According to PBEsol, LiBGeO4 (I-4) (biaxially strained by +2.4% in the (001) plane, cell otherwise fixed) (remark: doubtful) has a reciprocal of the direction-averaged inverse hole effective mass of 4.921 m₀.

At the vdW-DF2 level, barium indium niobate (P4/mmm) (biaxially strained by +1% in the (001) plane, cell otherwise fixed) (remark: doubtful) shows a reciprocal of the direction-averaged inverse hole effective mass of 0.684 m₀.

According to PBEsol, ordered Sn0.5Ge0.5Se0.5S1.5 (P1) (-1.5% axial strain in the [001] direction) (remark: doubtful) has a reciprocal of the direction-averaged inverse hole effective mass of 0.516 m₀.

According to r2SCAN, ordered BaZr0.5Ti0.5O3 (P4/mmm) (under 16 GPa) has a reciprocal of the direction-averaged inverse hole effective mass of 1.216 m₀.

Experimentally, GaN (P63mc) has a hole mass of 0.6 m_e (density-of-states). According to PBE, zinc-blende GaN (F-43m) has a reciprocal of the direction-averaged inverse hole effective mass of 0.336 m₀.

At the PBE level, ordered Mg0.2Cd0.8S0.8Se0.2 (I-4m2) shows a reciprocal of the direction-averaged inverse hole effective mass of 0.402 m₀.

At the PBEsol level, In4Ga2P3As3 (Cm) (biaxially strained by -1% in the (001) plane) (remark: doubtful: the gap is so narrow that the bands may be inverted) shows a reciprocal of the direction-averaged inverse hole effective mass of 0.062 m₀.

According to r2SCAN, Sc4Al3N7 (R-3m) (biaxially strained by -2% in the (0001) plane) has a reciprocal of the direction-averaged inverse hole effective mass of 0.493 m₀, a strain energy per atom of 15.43 meV/atom and an average in-plane stress (tensile positive) of -12.33 GPa.

At the LDA level, TiSi4C5 (R3m) (under 2 GPa) shows a reciprocal of the direction-averaged inverse hole effective mass of 0.761 m₀.

According to PBEsol, Cs3Rb2Br2I3 (I4/mmm) (+1.6% uniaxial strain along [001]) has a reciprocal of the direction-averaged inverse hole effective mass of 1.070 m₀, a strain energy per atom of 0.885 meV/atom and a σ_uniaxial (tensile > 0) of 0.367 GPa.

At the PBEsol level, a two-dimensional structure of MoSSe (+0.75% in-plane uniaxial strain perpendicular to the shortest lattice vector) (remark: doubtful) shows a reciprocal of the direction-averaged inverse hole effective mass of 0.653 m₀.

According to LDA, Sb2Se3 (Pnma) (-1% biaxial strain in the (100) plane) has a reciprocal of the direction-averaged inverse hole effective mass of 0.351 m₀, a strain energy per atom of 1.341 meV/atom and an average in-plane stress (tensile positive) of -0.828 GPa.

At the PBEsol level, beta-Ge3N4 (P63/m) shows a reciprocal of the direction-averaged inverse hole effective mass of 5.099 m₀.

At the PBE level, InGaO3 (R-3) shows a reciprocal of the direction-averaged inverse hole effective mass of 1.715 m₀.

According to PBE, MgCd3Zn3O7 (Cm) (-1.6% axial strain in the [001] direction) has a reciprocal of the direction-averaged inverse hole effective mass of 0.274 m₀, a strain energy per atom of 1.480 meV/atom and a σ_uniaxial (tensile > 0) of -1.975 GPa.

According to LDA, ordered AlP0.375As0.625 (Pm) (-2.4% axial strain in the [001] direction) has a reciprocal of the direction-averaged inverse hole effective mass of 0.277 m₀, a strain energy per atom of 5.327 meV/atom and a σ_uniaxial (tensile > 0) of -3.309 GPa.

At the optB88-vdW level, lanthanum oxyselenide (P-3m1) (+1% axial strain in the [0001] direction) shows a reciprocal of the direction-averaged inverse hole effective mass of 0.870 m₀.

As measured, unstrained TiO2 (anatase, I41/amd) has a hole mass of 0.8 m_e. At the LDA+U level, anatase TiO2 (I41/amd) (+1.6% biaxial strain in the (100) plane) shows a reciprocal of the direction-averaged inverse hole effective mass of 1.490 m₀.

According to r2SCAN+rVV10, hexagonal boron nitride (remark: doubtful) has a reciprocal of the direction-averaged inverse hole effective mass of 1.005 m₀.

According to PBE, HgZnGa4S8 (C2) (at 1.5 GPa) has a reciprocal of the direction-averaged inverse hole effective mass of 0.454 m₀.

At the vdW-DF-cx level, Ga2AlN3 (Cc) (-3% biaxial strain in the (001) plane) shows a reciprocal of the direction-averaged inverse hole effective mass of 0.510 m₀.

At the PBE level, HfGeSi2O8 (R3m) shows a reciprocal of the direction-averaged inverse hole effective mass of 1.786 m₀.

At the PBE level, cubic Sr2ZnMoO6 (biaxially strained by -3% in the (110) plane) (remark: doubtful) shows a reciprocal of the direction-averaged inverse hole effective mass of 0.699 m₀.

At the LAK level, corundum (alumina) (remark: doubtful) shows a reciprocal of the direction-averaged inverse hole effective mass of 1.291 m₀.